Computed values

Task: estimate the HSE06 result for Be1 La3 S7 Ti1 (P6<sub>3</sub>).
Answer: sizes of the largest moments within atomic spheres (Ti) 0.65 μB